DFT results

Crystal; Space group; System; Method; Remark; Calculated minimum vertical band gap [eV]
KO8Rb2Ta; I-42m; -; r2SCAN meta-GGA; -; 3.960
BC2Ta; R3m; -; DFT (PBE); doubtful: the gap is so narrow that the bands may be crossed or inverted; 0.344
I2O6Zn; P21; +1.5% biaxial strain parallel to (001); PBE0@PBE; -; 5.656
Ba2TiSnO6; P4/mmm; -; DFT (PBEsol); -; 2.022
AlMg2O6Ta; P4/mmm; -; GW (G₀W₀@PBE); -; 3.922
BiCs3; Fm-3m; pressure: 2 GPa; DFT (PBEsol); -; 1.016
GaO3Sc; P63/mmc; (0001)-plane biaxial strain: +2%, cell clamped out of plane; DFT (PBEsol); -; 2.780
ordered Hf0.5Zr0.5O2; P-4m2; +2% biaxial strain parallel to (001); HSE06@PBE; -; 5.996